First-principles data

## Ca2Sc2O5 [Cmcm]
HSE06 results
theoretical smallest direct gap: 5.07 eV

## orthorhombic Rb2NiAs2 [Cmcm]
HSE06 results
theoretical smallest direct gap: 1.58 eV
theoretical band gap with SOC: 1.54 eV

## tetragonal ZnGa2SiN4 [I-42m]
r2SCAN results
theoretical smallest direct gap: 3.00 eV

## orthorhombic CuZnAlSe3 [C222_1]
HSE06 results
theoretical smallest direct gap: 2.20 eV